First-principles data

Formula, Symmetry, Functional, V/N [Å³ per atom]
AsGaInSb, "R3m, rhombohedral", HSE06, 29